{"compound": "amorphous Ga2O3", "system": "Ga atom (bonded to 5 O; 3.50 Å from the defect) at an O vacancy holding two H (charge +2; as one H on metal and a hydroxyl; the missing O was bonded to 3 Ga; nearest metals Ga at 1.7 Å, Ga at 2.1 Å, Ga at 2.9 Å, Ga at 3.3 Å and Ga at 3.4 Å)", "method": "HSE06 on r2SCAN geometries", "remark": "such values missed their lab check; a learned potential made the glass", "⁷¹Ga QCC (C_Q) [MHz]": 8.8}
{"compound": "amorphous In-Ga-Zn oxide (In:Ga:Zn = 1:4:1)", "system": "Ga atom (bonded to 4 O; 3.00 Å from the defect) at an O vacancy (charge 0; the missing O was bonded to 3 Ga; nearest metals Ga at 1.2 Å, Ga at 1.7 Å, Ga at 3.0 Å, Zn at 3.1 Å and Ga at 3.5 Å)", "method": "LAK on r2SCAN geometries", "remark": "such values missed their lab check; a learned potential made the glass", "⁷¹Ga QCC (C_Q) [MHz]": -19.2}
{"compound": "a-Ga-Zn-O (cation ratio Ga:Zn = 1:2)", "system": "Ga atom (bonded to 4 O; 2.71 Å from the defect) at interstitial H (charge -1; as a hydroxyl; nearest metals Zn at 2.5 Å, Ga at 2.5 Å, Zn at 2.6 Å, Ga at 2.7 Å and Zn at 2.8 Å)", "method": "HSE06 on r2SCAN geometries", "remark": "such values missed their lab check; a learned potential made the glass; it may ionize in a larger cell; metals trap two of the electrons, and in HSE06 such forms are almost never as stable as charge +1", "⁷¹Ga QCC (C_Q) [MHz]": 9.8}
{"compound": "amorphous In-Ga oxide (In:Ga = 1:5)", "system": "Ga atom (bonded to 5 O; 3.74 Å from the defect) at interstitial H (charge +1; as a hydroxyl; nearest metals Ga at 2.4 Å, Ga at 2.5 Å, Ga at 2.7 Å, Ga at 2.7 Å and In at 3.5 Å)", "method": "LAK on r2SCAN geometries", "remark": "such values missed their lab check; a learned potential made the glass; includes a lasting rearrangement of the glass", "⁷¹Ga QCC (C_Q) [MHz]": -23.2}
{"compound": "a-Ga-Zn-O (cation ratio Ga:Zn = 5:1)", "system": "Ga atom (bonded to 4 O at 1.80 to 1.89 Å) (the highest in coupling of 3 such), pristine structure from quench run 7", "method": "LAK on r2SCAN geometries", "remark": "such values missed their lab check; a learned potential made the glass", "⁷¹Ga QCC (C_Q) [MHz]": 30.1}
{"compound": "amorphous mixed oxide of indium, gallium and zinc in the atomic proportions 1:2:1", "system": "Ga atom (neighbours O at 1.87, 1.88, 2.12 and 2.16 Å; H at 1.59 Å; nearest metal Zn at 3.00 Å; 1.59 Å from the defect) at an O vacancy holding one H (charge +1; as H on metal; the missing O was bonded to 1 In and 2 Ga; nearest metals Ga at 1.8 Å, In at 2.3 Å, Zn at 2.8 Å, Zn at 2.8 Å and Zn at 3.1 Å)", "method": "LAK on r2SCAN geometries", "remark": "such values missed their lab check; a learned potential made the glass", "⁷¹Ga QCC (C_Q) [MHz]": 30.3, "η_Q": 0.50}
{"compound": "a-In-Ga-O (cation ratio In:Ga = 1:2)", "system": "Ga atom (bonded to 4 O; 2.41 Å from the defect) at an O vacancy (charge +2; the missing O was bonded to 1 In and 2 Ga; nearest metals Ga at 2.4 Å, In at 2.5 Å, Ga at 2.5 Å, In at 3.1 Å and Ga at 3.6 Å)", "method": "HSE06 on r2SCAN geometries", "remark": "such values missed their lab check; a learned potential made the glass; includes a lasting rearrangement of the glass", "⁷¹Ga QCC (C_Q) [MHz]": 25.1}
{"compound": "amorphous Ga-Zn oxide (Ga:Zn = 1:1)", "system": "Ga atom (bonded to 5 O at 1.83 to 2.33 Å), defect-free, quenched sample 8", "method": "r2SCAN with semicore states", "remark": "such values missed their lab check; a learned potential made the glass", "⁷¹Ga QCC (C_Q) [MHz]": 22.8}